Simulation summary

At the r²SCAN level, RhTi5S10 (P-1, No. 2) shows a Rh 4d projected DOS at the Fermi level (states/eV per Rh atom) of 0.70, a Ti 3d projected DOS at the Fermi level (states/eV per Ti atom) of 0.62 and a S 3p projected DOS at the Fermi level (states/eV per S atom) of 0.10.
According to r²SCAN, Sr2RuZnN (P4/mmm, No. 123) has a Sr 4d projected DOS at the Fermi level (states/eV per Sr atom) of 0.51, a Ru 4d projected DOS at the Fermi level (states/eV per Ru atom) of 0.55, a Zn 3d projected DOS at the Fermi level (states/eV per Zn atom) of 0.004 and a N 2p projected DOS at the Fermi level (states/eV per N atom) of 0.16.
At the r²SCAN+rVV10 level, LaRhBi2 (P4/nmm, No. 129) shows a La 5d projected DOS at the Fermi level (states/eV per La atom) of 0.54, a La 4f projected DOS at the Fermi level (states/eV per La atom) of 0.091, a Rh 4d projected DOS at the Fermi level (states/eV per Rh atom) of 0.77, a Bi 6s projected DOS at the Fermi level (states/eV per Bi atom) of 0.023 and a Bi 6p projected DOS at the Fermi level (states/eV per Bi atom) of 0.37.
According to r²SCAN, MoPd2Si3 (Pmc21, No. 26) has a Mo 4d projected DOS at the Fermi level (states/eV per Mo atom) of 0.53, a Pd 4d projected DOS at the Fermi level (states/eV per Pd atom) of 0.17 and a Si 3p projected DOS at the Fermi level (states/eV per Si atom) of 0.18.
At the r²SCAN level, Sc3Ni8Ge (R3m, No. 160) shows a Sc 3d projected DOS at the Fermi level (states/eV per Sc atom) of 0.51, a Ni 3d projected DOS at the Fermi level (states/eV per Ni atom) of 0.68, a Ge 4s projected DOS at the Fermi level (states/eV per Ge atom) of 0.036 and a Ge 4p projected DOS at the Fermi level (states/eV per Ge atom) of 0.53.
At the r²SCAN level, Ca2Pd3Sb2 (C2/m, No. 12) shows a Ca 3d projected DOS at the Fermi level (states/eV per Ca atom) of 0.36, a Pd 4d projected DOS at the Fermi level (states/eV per Pd atom) of 0.22, a Sb 5s projected DOS at the Fermi level (states/eV per Sb atom) of 0.044 and a Sb 5p projected DOS at the Fermi level (states/eV per Sb atom) of 0.43.
At the r²SCAN level, Zn7Al5 (C2/m, No. 12) shows a Zn 3d projected DOS at the Fermi level (states/eV per Zn atom) of 0.011 and an Al 3p projected DOS at the Fermi level (states/eV per Al atom) of 0.27.
At the r²SCAN level, Fe2RhPt8 (C2/m) shows a Fe 3d projected DOS at the Fermi level (states/eV per Fe atom) of 0.62, a Rh 4d projected DOS at the Fermi level (states/eV per Rh atom) of 1.40 and a Pt 5d projected DOS at the Fermi level (states/eV per Pt atom) of 0.75.
At the r²SCAN level, Rh (P63/mmc) shows a Rh 4d projected DOS at the Fermi level (states/eV per Rh atom) of 1.28.
At the r²SCAN level, Mn3B4 (Immm) shows a Mn 3d projected DOS at the Fermi level (states/eV per Mn atom) of 0.45 and a B 2p projected DOS at the Fermi level (states/eV per B atom) of 0.093.
According to r²SCAN+rVV10, Ag2SnAsTe4 (P2/m, No. 10) has an Ag 4d projected DOS at the Fermi level (states/eV per Ag atom) of 0.036, a Sn 5s projected DOS at the Fermi level (states/eV per Sn atom) of 0.21, a Sn 5p projected DOS at the Fermi level (states/eV per Sn atom) of 0.060, an As 4s projected DOS at the Fermi level (states/eV per As atom) of 0.023, an As 4p projected DOS at the Fermi level (states/eV per As atom) of 0.20 and a Te 5s projected DOS at the Fermi level (states/eV per Te atom) of 0.012.
According to r²SCAN, Y5Ge2O12 (C2/m, No. 12) has an Y 4d projected DOS at the Fermi level (states/eV per Y atom) of 0.042, a Ge 4s projected DOS at the Fermi level (states/eV per Ge atom) of 0.001, a Ge 4p projected DOS at the Fermi level (states/eV per Ge atom) of 0.002 and an O 2p projected DOS at the Fermi level (states/eV per O atom) of 0.66.
At the r²SCAN level, Rh2Pt6Sn (P42/mnm) shows a Rh 4d projected DOS at the Fermi level (states/eV per Rh atom) of 1.42, a Pt 5d projected DOS at the Fermi level (states/eV per Pt atom) of 0.87, a Sn 5s projected DOS at the Fermi level (states/eV per Sn atom) of 0.069 and a Sn 5p projected DOS at the Fermi level (states/eV per Sn atom) of 0.11.
According to r²SCAN, Ti8CrSb2 (Immm, No. 71) has a Ti 3d projected DOS at the Fermi level (states/eV per Ti atom) of 0.76, a Cr 3d projected DOS at the Fermi level (states/eV per Cr atom) of 0.38, a Sb 5s projected DOS at the Fermi level (states/eV per Sb atom) of 0.008 and a Sb 5p projected DOS at the Fermi level (states/eV per Sb atom) of 0.083.
According to r²SCAN, Sc4Zr2Ga3N3 (C2/c, No. 15) has a Sc 3d projected DOS at the Fermi level (states/eV per Sc atom) of 0.51, a Zr 4d projected DOS at the Fermi level (states/eV per Zr atom) of 0.71, a Ga 4s projected DOS at the Fermi level (states/eV per Ga atom) of 0.027, a Ga 4p projected DOS at the Fermi level (states/eV per Ga atom) of 0.23 and a N 2p projected DOS at the Fermi level (states/eV per N atom) of 0.042.
According to r²SCAN, SrAu8Al4 (I4/mmm, No. 139) has a Sr 4d projected DOS at the Fermi level (states/eV per Sr atom) of 0.49, an Au 5d projected DOS at the Fermi level (states/eV per Au atom) of 0.10 and an Al 3p projected DOS at the Fermi level (states/eV per Al atom) of 0.34.
At the r²SCAN level, FeNiSn4 (P4/mcc) shows a Fe 3d projected DOS at the Fermi level (states/eV per Fe atom) of 0.34, a Ni 3d projected DOS at the Fermi level (states/eV per Ni atom) of 0.36, a Sn 5s projected DOS at the Fermi level (states/eV per Sn atom) of 0.074 and a Sn 5p projected DOS at the Fermi level (states/eV per Sn atom) of 0.19.
According to r²SCAN, Ho3Pt2Ga9 (Immm, No. 71) has a Ho 5d projected DOS at the Fermi level (states/eV per Ho atom) of 0.50, a Pt 5d projected DOS at the Fermi level (states/eV per Pt atom) of 0.17, a Ga 4s projected DOS at the Fermi level (states/eV per Ga atom) of 0.034 and a Ga 4p projected DOS at the Fermi level (states/eV per Ga atom) of 0.16.
At the r²SCAN level, NiRuPt14 (Amm2, No. 38) shows a Ni 3d projected DOS at the Fermi level (states/eV per Ni atom) of 0.77, a Ru 4d projected DOS at the Fermi level (states/eV per Ru atom) of 1.23 and a Pt 5d projected DOS at the Fermi level (states/eV per Pt atom) of 1.30.
At the r²SCAN level, Sc3P2S (P-3m1) shows a Sc 3d projected DOS at the Fermi level (states/eV per Sc atom) of 0.41, a P 3p projected DOS at the Fermi level (states/eV per P atom) of 0.054 and a S 3p projected DOS at the Fermi level (states/eV per S atom) of 0.046.
According to r²SCAN, Sc3HfZr4 (Pmn21) has a Sc 3d projected DOS at the Fermi level (states/eV per Sc atom) of 0.93, a Hf 5d projected DOS at the Fermi level (states/eV per Hf atom) of 0.82 and a Zr 4d projected DOS at the Fermi level (states/eV per Zr atom) of 1.00.
According to r²SCAN, Ni2PdPtTe6 (R3, No. 146) has a Ni 3d projected DOS at the Fermi level (states/eV per Ni atom) of 0.47, a Pd 4d projected DOS at the Fermi level (states/eV per Pd atom) of 0.31, a Pt 5d projected DOS at the Fermi level (states/eV per Pt atom) of 0.23, a Te 5s projected DOS at the Fermi level (states/eV per Te atom) of 0.029 and a Te 5p projected DOS at the Fermi level (states/eV per Te atom) of 0.41.
At the r²SCAN level, AgIn4SnS8 (R3m, No. 160) shows an Ag 4d projected DOS at the Fermi level (states/eV per Ag atom) of 0.032, an In 5s projected DOS at the Fermi level (states/eV per In atom) of 0.054, an In 5p projected DOS at the Fermi level (states/eV per In atom) of 0.033, a Sn 5s projected DOS at the Fermi level (states/eV per Sn atom) of 0.72, a Sn 5p projected DOS at the Fermi level (states/eV per Sn atom) of 0.061 and a S 3p projected DOS at the Fermi level (states/eV per S atom) of 0.16.
At the r²SCAN level, V3Co3Ga2 (R3m, No. 160) shows a V 3d projected DOS at the Fermi level (states/eV per V atom) of 0.59, a Co 3d projected DOS at the Fermi level (states/eV per Co atom) of 0.26, a Ga 4s projected DOS at the Fermi level (states/eV per Ga atom) of 0.009 and a Ga 4p projected DOS at the Fermi level (states/eV per Ga atom) of 0.069.